zirconium nitride bromide, isolated sheet, two layers, turned 180°, Br over N by hybrid DFT (HSE06) => calculated minimum direct band gap 3.135 eV